First-principles data

With r2SCAN+rVV10, we obtain for monoclinic TeS<sub>2</sub>(100) in C2 an E<sub>vac</sub> − E<sub>VBM</sub> of 5.6 eV.
Calculations on rhombohedral Cd<sub>4</sub>TlAs<sub>3</sub>(0001) in R-3m with r2SCAN yield an E<sub>vac</sub> − E<sub>VBM</sub> of 3.7 eV.
With r2SCAN, we obtain for the (011) surface of Ba2Sb2Te5 in P212121 an E<sub>vac</sub> − E<sub>VBM</sub> of 5.0 eV.
Calculations on triclinic Rb<sub>6</sub>PbMgSc<sub>4</sub>S<sub>12</sub>(03-2) in P-1 with r2SCAN yield an E<sub>vac</sub> − E<sub>VBM</sub> of 4.7 eV.
With r2SCAN, we obtain for the (10-10) surface of 2H-BaMnO3 in P63/mmc an E<sub>vac</sub> − E<sub>VBM</sub> of 4.2 eV.
With r2SCAN, we obtain for hexagonal WO<sub>3</sub>(11-20) in P6<sub>3</sub> an E<sub>vac</sub> − E<sub>VBM</sub> of 8.5 eV.
Calculations on cubic PbPtSe(210) in P2<sub>1</sub>3 with r2SCAN yield an E<sub>vac</sub> − E<sub>VBM</sub> of 4.6 eV.
With r2SCAN, we obtain for triclinic GeMoO<sub>4</sub>(110) in P-1 an E<sub>vac</sub> − E<sub>VBM</sub> of 6.2 eV.